Simulation summary

According to r2SCAN, Au substituting for In in InTe (Fm-3m) (1 in 16) has a density of electronic states g(E) within roughly 0.4 eV on either side of the Fermi level of 0.391 states/eV per atom.